Computed values

ordered Sn₀.₅Si₀.₅O₂ [C2] was studied in MACE-MPA-0 (machine-learned potential) (remark: without LO-TO splitting), where its highest-frequency Γ mode without LO–TO splitting equals 1078 cm^-1.
the (110) NaCl-type lithium hydride surface (d_slab = 12.6 Å) was studied in PBE+D4, where its electron affinity χ equals 1.22 eV.
the (110) zircon-type hafnium silicate surface (d_slab = 4.7 Å) was studied in PBE, where its ionization energy equals 7.88 eV.
MoRu intermetallic [P6̄m2] was studied in r²SCAN, where its cell volume per atom equals 14.5 A^3/atom.
Within PBEsol, GeSi2C2Sn [P3m1] is found to have an electronic DOS in a window of about ±0.4 eV centered on the Fermi energy of 0.120 states/eV per atom.
Sb-site Sn (Sn_Sb) in CuPt-ordered InAs₀.₅Sb₀.₅ (1 of 7 replaced) was studied in r²SCAN, where its electronic DOS in a window of about ±0.4 eV centered on the Fermi energy equals 0.167 states/eV per atom.
Within LDA, SnPbGe2Se4 [P4/mmm] is found to have a cell volume per atom of 24.1 A^3/atom.
Within revPBE, the (110) rock salt lead telluride surface [Fm3̄m] (d_slab = 6.8 Å) is found to have a calculated bandgap energy of 0.00 eV. Measurements on bulk PbTe (NaCl type, Fm-3m) find a band gap of 0.29 eV (at L).